{"formula": "MoCl4* on the Si-terminated hexagonal MoSi2(10-11) surface", "xc": "rev-vdW-DF2", "remark": "the surface itself rearranges; some starts fell apart, so it may be short-lived", "closest Mo(ads)–Si(surf) contact [Å]": 2.51, "d_min(Mo_ads-Mo_surf) [Å]": 3.05, "closest Cl(ads)–Si(surf) contact [Å]": 2.22, "closest Cl(ads)–Mo(surf) contact [Å]": 2.53, "d_max(Mo-Cl) within the adsorbate [Å]": 2.61}
{"formula": "MoH2Cp2 adsorbed on Si-terminated Mo3Si(110)", "xc": "rev-vdW-DF2", "closest Mo(ads)–Si(surf) contact [Å]": 2.45, "d_min(Mo_ads-Mo_surf) [Å]": 3.11, "closest C(ads)–Mo(surf) contact [Å]": 2.53, "closest H(ads)–Mo(surf) contact [Å]": 2.00, "d_max(Mo-C) within the adsorbate [Å]": 2.42, "largest C-C bond length inside the adsorbate [Å]": 1.46}